{"formula": "CsTlTeSe2", "sg": "C2/m", "case": "(010) surface, 10.7 Å film", "xc": "PBEsol+D3(BJ)", "electron affinity [eV]": 2.80}
{"formula": "Zr6NO", "sg": "R-3, No. 148", "case": "neutral Zr vacancy, 32-atom supercell, elemental reference states", "xc": "DFT-PBEsol", "ΔE_f [eV]": 3.48}
{"formula": "Ti3GeO8", "sg": "P2, No. 3", "case": "neutral O self-interstitial, 24-atom supercell, elemental reference states", "xc": "DFT-PBEsol", "ΔE_f [eV]": 2.01}
{"formula": "Hf-Ti-Rh compound Hf2TiRh3", "sg": "P4/mmm, No. 123", "case": "(101) surface, film 8.8 angstroms in thickness", "xc": "DFT-r2SCAN", "mean nearest-neighbour distance [Å]": 2.628, "film thickness measured between the outermost atomic centers [Å]": 7.744, "shortest nearest-neighbor distance [Å]": 2.478}
{"formula": "Ba-Sr-Pd compound Ba2SrPd9", "sg": "C2/m, No. 12", "xc": "r2SCAN+SOC", "average DOS within approximately ±0.4 eV of the Fermi level [states/eV per atom]": 0.646}
{"formula": "Ag4Cu3", "sg": "C2/m", "case": "(110) surface, 10.9 Å film", "xc": "DFT (LDA)", "remark": "doubtful: it includes the strain energy of another functional's geometry", "specific surface energy [J/m^2]": 1.53}
{"formula": "SnCd2K2Rb2Si", "sg": "Amm2, No. 38", "xc": "DFT-PBEsol", "isotropic aggregate V_S [km s⁻¹]": 1.485, "θ_D from elastic constants [K]": 149.1}
{"formula": "AlGa2BAs4 (010)", "sg": "Cm, No. 8", "case": "film 5.7 angstroms in thickness", "xc": "DFT-HSE06", "calculated lowest direct bandgap [eV]": 0.680}
{"formula": "ordered CaMg1.5Zn0.5", "sg": "R-3m, No. 166", "case": "substitutional In on the Zn site, 1/4 substitution", "xc": "DFT (LDA)", "remark": "doubtful: it includes the strain energy of another functional's geometry", "substitutional energy [eV]": -0.90}
{"formula": "NbPd2Al3", "sg": "P4/mmm", "xc": "PET-OMat-S (machine-learned potential)", "Hill shear modulus [GPa]": 58.98, "aggregate Young's modulus Y (VRH) [GPa]": 155.9, "c11 [GPa]": 235.6, "c12 [GPa]": 85.32, "c13 [GPa]": 127.0, "c33 [GPa]": 167.0}
{"formula": "Zr-Nb-Ag compound Zr2NbAg", "case": "(110) thin film, ~7 Å thick, outermost Ag replaced by Au", "xc": "WC", "average DOS within approximately ±0.2 eV of the Fermi level [states/eV per atom]": 1.435}
{"formula": "BiSrBS4 (001)", "sg": "C2/m, No. 12", "case": "film 14.6 angstroms in thickness", "xc": "PET-MAD-S 1.6+D3(BJ) (machine-learned potential)", "specific surface energy [J/m^2]": 0.26}
{"formula": "cesium magnesium thallium chloride CsMgTlCl6", "sg": "P312, No. 149", "xc": "HLE16", "remark": "doubtful", "hole conductivity effective mass (directional harmonic mean) [mₑ]": 7.832}
{"formula": "wurtzite boron phosphide", "case": "substitutional Sn on the B site, with 4.17% tin", "xc": "DFT-r2SCAN", "calculated largest eigenvalue gap in the neighborhood of the Fermi level [eV]": 0.990, "calculated E_LUMO − E_HOMO [eV]": 0.000, "experimental value": "undoped BP (sphalerite): band gap 2.1 eV (298 K, approximate)"}
{"formula": "Mo3NbS2Se6", "sg": "P3m1, No. 156", "case": "neutral Mo self-interstitial, 36-atom host supercell", "xc": "rev-vdW-DF2", "average DOS within approximately ±0.4 eV of the Fermi level [states/eV per atom]": 0.277}
{"formula": "Zn3HgSe2Te2", "sg": "P3m1, No. 156", "case": "substitutional In on the Zn site (next to 4 Se), 1/12 substitution", "xc": "r2SCAN+rVV10", "substitutional energy [eV]": 0.99}